crystal & space group & case & theory & remark & result & lab value \\
\hline
palladium diselenide (PdSe$_{2}$) & Pa$\bar{3}$ & +4.5% biaxial strain in the (001) plane, other dimensions held & r2SCAN+rVV10 & - & DOS within ~0.4 eV of E$_{F}$ 0.588 states/eV per atom & - \\
Ti3W9Al4 & C2 & - & DFT (PBE) & - & DOS within ~0.4 eV of E$_{F}$ 0.724 states/eV per atom & - \\
B2 AuZn & Pm$\bar{3}$m & - & DFT-LDA & - & DOS within ~0.4 eV of E$_{F}$ 0.240 states/eV per atom & - \\
C14 TaMn$_{2}$ & - & -3% biaxial strain in the (10-10) plane & revTPSS & - & DOS within ~0.4 eV of E$_{F}$ 1.296 states/eV per atom; spin polarization ratio near the Fermi energy 3.33 %; highest spin moment of any atom 0.434 μB & - \\
Hf$_{3}$Ni$_{2}$Si$_{3}$ & Cmcm & - & r2SCAN meta-GGA & - & DOS within ~0.4 eV of E$_{F}$ 0.442 states/eV per atom & - \\
Zr2Pt2SSe7 & P3m1 & - & GFN1-xTB (tight binding) & doubtful: it relaxed to a cell whose proportions differ from the given one's by over 8% & DOS within ~0.4 eV of E$_{F}$ 0.529 states/eV per atom & - \\
B2 MnPd & Pm$\bar{3}$m & +2% uniaxial strain along [001] & DFT (PBEsol) & - & DOS within ~0.4 eV of E$_{F}$ 0.570 states/eV per atom; highest spin moment of any atom 3.756 μB; strain-induced change in total energy -3.970 meV atom⁻¹; σ (uniaxial, tension positive) -3.894 GPa & unstrained MnPd (CuAuI type, P4/mmm): ordered moment = 4.4 μB (for Mn, 298 K, neutron diffraction) \\
RhCo & R$\bar{3}$m & - & r2SCAN meta-GGA & not the ground state & DOS within ~0.4 eV of E$_{F}$ 1.004 states/eV per atom; spin polarization ratio near the Fermi energy -49.87 %; highest spin moment of any atom 2.083 μB & - \\
Ta$_{3}$FeS$_{6}$ & P6$_{3}$22 & -0.5% uniaxial strain along [0001] & r2SCAN meta-GGA & - & DOS within ~0.4 eV of E$_{F}$ 0.228 states/eV per atom; spin polarization ratio near the Fermi energy 25.91 %; highest spin moment of any atom 0.906 μB & - \\
NbW$_{2}$TiSe$_{8}$ & Pmm2 & - & rev-vdW-DF2 & - & DOS within ~0.4 eV of E$_{F}$ 0.556 states/eV per atom & - \\
NbWTi2O8 & Imm2 & +2% uniaxial strain along [010] & DFT (PBE) & - & DOS within ~0.4 eV of E$_{F}$ 0.576 states/eV per atom; strain-induced change in total energy 4.789 meV atom⁻¹; σ (uniaxial, tension positive) 6.968 GPa & - \\
BaSb2 & Pa-3 & - & PBE+D3(BJ) & - & DOS within ~0.4 eV of E$_{F}$ 1.232 states/eV per atom; energy per atom referenced to the P21/m structure 564.6 meV atom⁻¹ & - \\
Cr$_{2}$CN & R$\bar{3}$m & spins alternating (11-20) planes & DFT (PBEsol) & - & DOS within ~0.4 eV of E$_{F}$ 0.894 states/eV per atom; highest spin moment of any atom 1.306 μB; total energy with respect to the ferromagnetically initialized calculation 11.83 meV per Cr atom & - \\
TaNbP$_{2}$ & P$\bar{6}$ & - & DFT (PBE) & - & DOS within ~0.4 eV of E$_{F}$ 0.394 states/eV per atom & - \\
AgSb & Cmcm & - & DFT-LDA & - & DOS within ~0.4 eV of E$_{F}$ 0.417 states/eV per atom & - \\
monoclinic LiScN2Cl2 & P21/c, monoclinic & - & LAK & - & DOS within ~0.4 eV of E$_{F}$ 0.339 states/eV per atom & - \\
In$_{3}$B$_{5}$As$_{8}$ & Pm & - & revTPSS & - & DOS within ~0.4 eV of E$_{F}$ 0.236 states/eV per atom & - \\
MnFeCo2Pt2Ni2 & P4/mmm & +2.4% biaxial strain in the (001) plane & DFT (PBE) & - & DOS within ~0.4 eV of E$_{F}$ 0.997 states/eV per atom; spin polarization ratio near the Fermi energy -29.13 %; highest spin moment of any atom 3.304 μB; strain-induced change in total energy 8.632 meV atom⁻¹; mean in-plane stress σ$_{∥}$ (positive = tensile) 4.227 GPa & - \\
Mn$_{3}$Pt & P$\bar{4}$m2 & -1.5% biaxial strain in the (001) plane & r2SCAN meta-GGA & - & DOS within ~0.4 eV of E$_{F}$ 0.624 states/eV per atom; highest spin moment of any atom 3.447 μB & unstrained Mn3Pt (phase not stated): ordered moment = 3 μB (for Mn, triangular structure, neutron diffraction) \\
ZrTi$_{9}$Ge$_{6}$ & Amm2 & at 3 GPa & DFT (PBE) & - & DOS within ~0.4 eV of E$_{F}$ 0.740 states/eV per atom & - \\
ReS4Se4V3 & P3m1 & at 4 GPa & r2SCAN+rVV10 & - & DOS within ~0.4 eV of E$_{F}$ 0.397 states/eV per atom; spin polarization ratio near the Fermi energy -17.38 %; highest spin moment of any atom 0.930 μB & - \\
Al$_{4}$Hf$_{3}$C$_{6}$ & R$\bar{3}$m & - & PBE+rVV10L & - & DOS within ~0.4 eV of E$_{F}$ 0.142 states/eV per atom & - \\
AuVO2 & R-3m & spins alternating (0001) planes & PBE+D3(BJ) & - & DOS within ~0.4 eV of E$_{F}$ 0.489 states/eV per atom; highest spin moment of any atom 0.770 μB; energy difference E − E$_{FM}$ (reference initialized as FM) 0.97 meV per V atom & - \\
W$_{2}$Mo$_{2}$GeSi$_{7}$ & P4mm & +1.2% biaxial strain in the (001) plane & revTPSS & - & DOS within ~0.4 eV of E$_{F}$ 0.117 states/eV per atom & - \\